Calculated properties

| Crystal | Symmetry | Theory | Remark | ΔEf [eV/atom] |
|---|---|---|---|---|
| Pd4SiGe3 | Pm, #6 | GGA-PBE | - | -0.45 |
| AlGa2BN4 | R3m, #160 | LDA | - | -0.99 |
| Ti2Si3C3Sn2 | R3m, #160 | r²SCAN | - | 0.28 |
| In3P2As | I-4m2, #119 | LDA | - | -0.21 |
| NbTaK2O6 | R3m, #160 | TPSS | doubtful: it includes the strain energy of another functional's geometry | -2.61 |
| In2SeS | P-6m2, #187 | PBE+D3(BJ) | - | -0.53 |
| CuAgAs2S2 | Pmc2_1, #26 | GGA-PBEsol | - | -0.11 |
| LuNbO4 | P-4m2 | GGA-PBE | - | -2.92 |